Computed values

1. Pd2Ca2Sr (P4/mbm, no. 127), point defect Au_Pd, on 1 of 12 sublattice sites: r²SCAN density of electronic states g(E) within roughly 0.4 eV on either side of the Fermi level 0.423 states/eV per atom
2. RhZr6As2 (P31m, no. 157), neutral point defect V_Zr (14-fold site), 27 atoms/cell: HSEsol density of electronic states g(E) within roughly 0.4 eV on either side of the Fermi level 0.611 states/eV per atom
3. MgPt2 (I41/amd), neutral Pt-on-Mg antisite, 24-atom cell: r²SCAN+SOC density of electronic states g(E) within roughly 0.4 eV on either side of the Fermi level 0.536 states/eV per atom
4. Nb5Se4 (I4/m), Al substituting for Nb (7-fold site), 1 in 15: HISS density of electronic states g(E) within roughly 0.4 eV on either side of the Fermi level 0.368 states/eV per atom